DFT results

LAK on r2SCAN geometries predicts that an O atom (bonded to 1 Ga and 2 Zn; 3.91 Å from the defect) at interstitial H (charge +1; as a hydroxyl; nearest metals Zn at 2.4 Å, Zn at 2.4 Å, Zn at 2.4 Å, Ga at 2.4 Å and In at 2.7 Å) in low-density amorphous InGaZnO4 (5.53 g/cm³) (remark: such values missed their lab check; a learned potential made the glass) has a ¹⁷O C_Q of 4.79 MHz.